First-principles data

Bi2Ti3O9 [P3c1] by r2SCANh → optical dielectric constant 5.92, frequency of the lowest Γ-point optical mode -27 cm⁻¹, wavenumber of the highest vibrational mode at the Brillouin zone center with TO–LO splitting 859 cm⁻¹
BaZnSnS₄ [Ama2] by r2SCAN meta-GGA → optical dielectric constant 4.90
KVO3 [Pma2] by r2SCAN meta-GGA → optical dielectric constant 3.05, frequency of the lowest Γ-point optical mode -26 cm⁻¹, wavenumber of the highest vibrational mode at the Brillouin zone center with TO–LO splitting 1030 cm⁻¹
LaY₇O₁₂ [C2/c] by HSE06 hybrid DFT → optical dielectric constant 3.59, frequency of the lowest Γ-point optical mode 76 cm⁻¹, wavenumber of the highest vibrational mode at the Brillouin zone center with TO–LO splitting 620 cm⁻¹
SnO [P6₃mc] by r2SCAN meta-GGA → optical dielectric constant 6.41, frequency of the lowest Γ-point optical mode -19 cm⁻¹, wavenumber of the highest vibrational mode at the Brillouin zone center with TO–LO splitting 480 cm⁻¹
CuAl4O8H3 [P-6m2] by r2SCAN meta-GGA → optical dielectric constant 3.56, frequency of the lowest Γ-point optical mode 45 cm⁻¹, wavenumber of the highest vibrational mode at the Brillouin zone center with TO–LO splitting 1986 cm⁻¹, mean wavenumber of the polar vibrational modes 119 cm⁻¹
SmAc₃Be₄O₁₀ [P1] by r2SCAN meta-GGA → optical dielectric constant 4.03, frequency of the lowest Γ-point optical mode 65 cm⁻¹, wavenumber of the highest vibrational mode at the Brillouin zone center with TO–LO splitting 911 cm⁻¹, mean wavenumber of the polar vibrational modes 118 cm⁻¹
ramsdellite TiO₂ by B3LYP → optical dielectric constant 5.16, frequency of the lowest Γ-point optical mode 55 cm⁻¹, wavenumber of the highest vibrational mode at the Brillouin zone center with TO–LO splitting 868 cm⁻¹; vs experiment: TiO2 (rutile, P42/mnm): electronic permittivity 7.37 (weighted mean over directions)
Ti₂V₃O₁₀ [Pmn2₁] by HSE06, on the structure from r2SCAN+U → optical dielectric constant 6.71
ZnHfN₂ [Pna2₁] by r2SCAN meta-GGA → optical dielectric constant 6.13, frequency of the lowest Γ-point optical mode 90 cm⁻¹, wavenumber of the highest vibrational mode at the Brillouin zone center with TO–LO splitting 753 cm⁻¹, mean wavenumber of the polar vibrational modes 372 cm⁻¹
ordered Hg₀.₅Zn₀.₅S [I4̄2d] by r2SCANh → optical dielectric constant 6.47, frequency of the lowest Γ-point optical mode 37 cm⁻¹, wavenumber of the highest vibrational mode at the Brillouin zone center with TO–LO splitting 333 cm⁻¹
Hg₃Ga₂S₂Cl₄ [C2/m] by HSEsol → optical dielectric constant 4.57, frequency of the lowest Γ-point optical mode 30 cm⁻¹, wavenumber of the highest vibrational mode at the Brillouin zone center with TO–LO splitting 391 cm⁻¹
Bi₃As₅O₁₂ [P1] by r2SCAN meta-GGA → optical dielectric constant 4.59
AgHg₃Cl₃ [P4/mmm] by HSEsol → optical dielectric constant 6.17, frequency of the lowest Γ-point optical mode 12 cm⁻¹, wavenumber of the highest vibrational mode at the Brillouin zone center with TO–LO splitting 288 cm⁻¹
Sr2Hf3O8 [C2/m] by r2SCAN0 → optical dielectric constant 3.25, frequency of the lowest Γ-point optical mode 93 cm⁻¹, wavenumber of the highest vibrational mode at the Brillouin zone center with TO–LO splitting 682 cm⁻¹
GdB3O6 [P-6c2] by HSE06, on the structure from r2SCAN → optical dielectric constant 2.20
Zn8Si18O41(BO3)2 [C2] by r2SCAN meta-GGA → optical dielectric constant 2.39, frequency of the lowest Γ-point optical mode 28 cm⁻¹, wavenumber of the highest vibrational mode at the Brillouin zone center with TO–LO splitting 1433 cm⁻¹
La₈Ga₂Ti₂O₁₉ [Pm] by HSE06 hybrid DFT → optical dielectric constant 3.77, frequency of the lowest Γ-point optical mode 26 cm⁻¹, wavenumber of the highest vibrational mode at the Brillouin zone center with TO–LO splitting 847 cm⁻¹
Pb₃Bi₂Te₆ [C2/m] by r2SCAN meta-GGA → optical dielectric constant 26.62
BaMg₂Ga₂N₄ [Cm] by HSE06 hybrid DFT → optical dielectric constant 5.47, frequency of the lowest Γ-point optical mode 88 cm⁻¹, wavenumber of the highest vibrational mode at the Brillouin zone center with TO–LO splitting 714 cm⁻¹
Tl2BaHfTe4 [I-42m] by HSEsol → optical dielectric constant 8.45, frequency of the lowest Γ-point optical mode 24 cm⁻¹, wavenumber of the highest vibrational mode at the Brillouin zone center with TO–LO splitting 197 cm⁻¹
BeS [P63/mmc] by HSE06 hybrid DFT → optical dielectric constant 8.07, frequency of the lowest Γ-point optical mode -240 cm⁻¹, wavenumber of the highest vibrational mode at the Brillouin zone center with TO–LO splitting 608 cm⁻¹
TmY₇Ac₈O₂₄ [P1̄] by r2SCAN meta-GGA → optical dielectric constant 4.13, frequency of the lowest Γ-point optical mode 61 cm⁻¹, wavenumber of the highest vibrational mode at the Brillouin zone center with TO–LO splitting 615 cm⁻¹, mean wavenumber of the polar vibrational modes 114 cm⁻¹
K3Li2Cu3Ti4O12 [C2/m] by r2SCAN+U → optical dielectric constant 4.92, frequency of the lowest Γ-point optical mode 65 cm⁻¹, wavenumber of the highest vibrational mode at the Brillouin zone center with TO–LO splitting 765 cm⁻¹, lowest IR-active phonon frequency 113 cm⁻¹, birefringence in the static limit 2.42
CuTiO3 [P-1] by HSE06, on the structure from r2SCAN+U → optical dielectric constant 5.21
LiErSe₂ [R3̄m] by r2SCAN meta-GGA → optical dielectric constant 6.03, frequency of the lowest Γ-point optical mode 119 cm⁻¹, wavenumber of the highest vibrational mode at the Brillouin zone center with TO–LO splitting 319 cm⁻¹, mean wavenumber of the polar vibrational modes 145 cm⁻¹
BeGaAsTe [R3m] by r2SCAN meta-GGA → optical dielectric constant 9.21
Hf₃O₃N₂ [Cmcm] by r2SCANh → optical dielectric constant 4.76, frequency of the lowest Γ-point optical mode 89 cm⁻¹, wavenumber of the highest vibrational mode at the Brillouin zone center with TO–LO splitting 793 cm⁻¹
Zn₂Ge₂AsP₃ [C2] by r2SCANh → optical dielectric constant 10.24, frequency of the lowest Γ-point optical mode 94 cm⁻¹, wavenumber of the highest vibrational mode at the Brillouin zone center with TO–LO splitting 403 cm⁻¹
HfTi₂O₆ [P4₂/mnm] by HSE06 hybrid DFT → optical dielectric constant 5.30, frequency of the lowest Γ-point optical mode -67 cm⁻¹, wavenumber of the highest vibrational mode at the Brillouin zone center with TO–LO splitting 823 cm⁻¹
ziesite (Cu₂V₂O₇) by HSE06, on the structure from r2SCAN+U → optical dielectric constant 4.09
YAu₈Sc₇S₁₆ [Pm] by r2SCANh → optical dielectric constant 7.63, frequency of the lowest Γ-point optical mode 38 cm⁻¹